DFT results

formula & space group & theory & mixing enthalpy with respect to P3m1 GaAlN$_{2}$ and P3m1 InAlN$_{2}$ [meV atom⁻¹] \\
\hline
InGa2Al3N6 & P31m & DFT-LDA & -7.425 \\